Simulation summary

* the aqueous oxidation of the Si-Si bond of Si(SiH3)(OH)2-SiH3 (a cluster model of silicon) by H2O2, 3 further explicit waters, etchant at 1 mol/L, multistep oxidation: ωB97M-V/SMD//B3LYP-D4 (remark: this method missed its lab check) electronic energy change from the isolated reactants to the product complex -594.2 kJ/mol
* acidic hydrolysis of Si(NH2)2(OH)-OSiH3 (a SiON cluster model) at the Si-O bond by H3O⁺ in aqueous solution, 3 further explicit waters, etchant at 1 mol/L, associative path: ωB97M-V/SMD//B3LYP-D4 (remark: this method missed its lab check) electronic energy change from the isolated reactants to the product complex -143.1 kJ/mol
* aqueous-phase reaction of F⁻ with Si(OH)3-SiH3 (Si cluster model) that breaks the Si-Si bond, no further explicit waters, etchant at 1 mol/L, associative path: ωB97M-V/SMD//B3LYP-D4 (remark: this method missed its lab check; with so few waters the separated reactants lie too high, so the etchant seems too reactive) electronic energy change from the isolated reactants to the product complex -161.6 kJ/mol
* the aqueous cleavage of the Si-N bond of Si(OSi(OH)3)(OH)2-NHSiH3 (a cluster model of nitride with silica on it) by acid hydrolysis with H3O⁺, 3 further explicit waters, etchant at 1 mol/L, associative path: ωB97M-V/SMD//B3LYP-D4 (remark: this method missed its lab check) electronic energy change from the isolated reactants to the product complex -118.9 kJ/mol
* aqueous-phase reaction of F⁻ with SiH2(OH)-Si(SiH3)3 (Si cluster model) that breaks the Si-Si bond, 3 further explicit waters, etchant at 1 mol/L, associative path: ωB97M-V/SMD//B3LYP-D4 (remark: this method missed its lab check) electronic energy change from the isolated reactants to the product complex -117.1 kJ/mol
* Si-N bond breaking by acid hydrolysis (H3O⁺ in water, Si3N4 cluster model Si(NH2)2(OH)-NHSiH3), no further explicit waters, etchant at 1 mol/L, associative path: ωB97M-V/SMD//B3LYP-D4 (remark: this method missed its lab check; with so few waters the separated reactants lie too high, so the etchant seems too reactive) electronic energy change from the isolated reactants to the product complex -153.2 kJ/mol
* Si–O bond cleavage in SiF3-OAs(OH)2 (a cluster model of As-doped oxide) by HF2⁻ in aqueous solution, 3 further explicit waters, etchant at 1 mol/L, associative path: ωB97M-V/SMD//B3LYP-D4 (remark: this method missed its lab check) electronic energy change from the isolated reactants to the product complex -135.9 kJ/mol
* the aqueous cleavage of the Ge-O bond of Ge(OH)3-OGe(OH)3 (a cluster model of GeO2) by acetic acid, 3 further explicit waters, etchant at 1 mol/L, associative path: ωB97M-V/SMD//B3LYP-D4 (remark: this method missed its lab check) electronic energy change from the isolated reactants to the product complex -49.3 kJ/mol
* HF2⁻ attack on a Si(OSiH3)2(OH)-OH cluster representing SiO2 with Si–O bond rupture in aqueous medium, 3 further explicit waters, etchant at 1 mol/L, associative path: ωB97M-V/SMD//B3LYP-D4 (remark: this method missed its lab check) electronic energy change from the isolated reactants to the product complex -57.3 kJ/mol
* H3PO4-assisted water attack on B(OH)2–OSi(OH)3 with B–O bond rupture in the aqueous phase (molecular model of borosilicate glass), 3 further explicit waters, etchant at 1 mol/L, associative path: ωB97M-V/SMD//B3LYP-D4 (remark: this method missed its lab check) electronic energy change from the isolated reactants to the product complex -43.3 kJ/mol
* Si-Si bond scission by OH⁻(aq) in Si(OSiH3)2(SiH3)-SiH3 (a molecular model of Si under native oxide), 3 further explicit waters, etchant at 1 mol/L, associative path: ωB97M-V/SMD//B3LYP-D4 (remark: this method missed its lab check) electronic energy change from the isolated reactants to the product complex -194.9 kJ/mol
* Ge-N scission by HF at an oxidized Ge nitride surface (aqueous, cluster model Ge(OH)3-NHGe(OH)3), 3 further explicit waters, etchant at 1 mol/L, associative path: ωB97M-V/SMD//B3LYP-D4 (remark: this method missed its lab check) electronic energy change from the isolated reactants to the product complex -81.5 kJ/mol